DFT results

The removal of one surface atom as MoO3(g) on O-doped monolayer MoS2, O substituting for S at 5.7 nm⁻² (1.40 nm² supercell) was studied in RPBE//r²SCAN+rVV10 (remark: not checked against measurements; an upper bound; its electronic state is in doubt), where its removal energy (at the easiest site found, with any ligands taken from the surface) equals 9.70 eV. the reaction SiH2SiH2* → 2 SiH2* on Si-terminated TaSi2(10-12) was studied in harmonic transition-state theory on r²SCAN+rVV10//rev-vdW-DF2 (remark: the same calculation in rev-vdW-DF2 missed its lab check on barriers), where its log10 of the backward rate constant in s⁻¹ (300 °C, per site at unit coverages) equals 8.9. Within r²SCAN + T-matrix and Boltzmann transport, a S_C center in 4H-SiC (4H, hexagonal carbon site, +2 charge state, defect density 1e20 cm⁻³, electron-phonon scattering neglected, isotropic average) (remark: this method missed its lab check on dopants that give free carriers; the defect's scattering is probably a little low) is found to have a reduction of the lattice thermal conductivity at 300 K of 34 % and an added thermal resistivity at 300 K of 1.2 m K/kW. Within HSE06 (partly with r²SCAN force constants) + T-matrix and Boltzmann transport, a Mn_Al center in w-AlN (defect conc. 1E20/cm3, q = +2, 2 unpaired e⁻, excl. free-carrier scattering) (remark: the same calculation in r2SCAN missed its lab check on dopants that give free carriers; the defect's scattering is probably a little low; leaves out scattering by the defect's spin or reorientation) is found to have a lattice thermal conductivity at 300 K (perpendicular to c) of 197 W/(m K) and a lattice thermal conductivity at 300 K (along c) of 181 W/(m K). Within HSE06 ΔSCF on r²SCAN geometries, an O atom (of a hydroxyl; neighbours Ga at 1.88 Å (which has 5 O), In at 2.21 Å (6 O); H at 0.971 Å; 0.97 Å from the defect) at interstitial H (charge +1; as a hydroxyl; nearest metals Ga at 2.4 Å, In at 2.4 Å, Zn at 2.5 Å, Ga at 2.6 Å and Ga at 2.9 Å) in amorphous indium gallium zinc oxide with an atomic ratio of In:Ga:Zn = 2:3:1 (remark: a learned potential made the glass; without the cell's charged background, about 0.2 eV higher per unit of positive charge) is found to have a core-level O 1s binding-energy shift (relative to its element's mean in the defect-free film) of 1.80 eV. Within DFT (r2SCAN), Ru substituting for Al at the Σ5 (310)[001] symmetric tilt grain boundary in IrAl with the CsCl structure (A = 0.85 nm² per solute) (remark: not checked against measurements) is found to have a segregation energy from a substitutional site in bulk IrAl (negative if bound) (most stable site) of -1.62 eV. Within scalar-relativistic LDA, a free pair of neutral oxygen and mercury atoms (lowest potential curve found, separated-atom asymptote set to zero) (remark: not checked against measurements) is found to have an interaction energy (1.1 Å apart) of 38.42 eV, an interaction energy (1.2 Å apart) of 21.75 eV, an interaction energy (1.3 Å apart) of 11.52 eV, an interaction energy (1.4 Å apart) of 5.380 eV, an interaction energy (1.5 Å apart) of 1.814 eV and an interaction energy (1.6 Å apart) of -0.143 eV. [VO2F3]²⁻ in aqueous solution (trigonal bipyramidal, spin multiplicity 1) was studied in B3LYP-D4/C-PCM with no outer waters, where its zero-point energy equals 30.6 kJ/mol and its coordination number of V equals 5. subsurface interstitial F under the Si-terminated C54-TiSi2(111) surface (axes a < b < c, the most weakly bound atom of an adsorbed layer of 10.3 F atoms/nm² (7 per cell), with the others left on the surface, most stable site 2.15 to 4.3 Å deep) was studied in RPBE on rescaled rev-vdW-DF2 geometries (remark: the same calculation in rev-vdW-DF2 missed its lab check on pure metals; the clean surface is partly reconstructed; the layer reconstructs the surface, and other reconstructions may be lower; metastable, as a structure with a displaced host atom lies lower), where its energy relative to F on the surface equals 4.17 eV. Within ωB97M-V//ωB97X-D3(BJ), the gas-phase dissociation AlF3(thf) → AlF2(thf) + F (thf: tetrahydrofuran) (remark: not checked against measurements) is found to have a bond dissociation energy at 0 K of 7.24 eV. a parallel bilayer of InSe sliding from AbbA BccB to AbbA CaaC stacking (at -2% biaxial strain, sites lettered from the bottom, anions in capitals) was studied in rev-vdW-DF2 (remark: the same calculation in r2SCAN+rVV10 missed its lab check; sensitive to the choice of valence shells), where its width of a shear domain wall (Frenkel-Kontorova model) equals 3.60 nm. Within DFT (PBEsol), the fcc Cu(111) / 3 F atoms per nm² / fcc Cu(111) junction (listed from the bottom up, close-packed rows parallel, the two leads aligned) (remark: the same calculation in r2SCAN missed its lab check; an idealized interface; the parted faces rebuild) is found to have a work of separation (at the weakest cut) of 2.46 J/m².